According to r²SCAN, Al (Fm-3m) (under a constant hydrostatic pressure of 8 GPa, in tension along [100], other stresses relaxed, stress and strain counted from the hydrostatic state) (remark: past the first instability in r2SCAN) has a length of the most stretched Al–Al bond at 17.5% tensile strain of 2.958 angstrom, a length of the most stretched Al–Al bond at 20% tensile strain of 2.992 angstrom, a length of the most stretched Al–Al bond at 22.5% tensile strain of 3.028 angstrom, a length of the most stretched Al–Al bond at 25% tensile strain of 3.064 angstrom, a length of the most stretched Al–Al bond at 27.5% tensile strain of 3.100 angstrom and a length of the most stretched Al–Al bond at 30% tensile strain of 3.137 angstrom.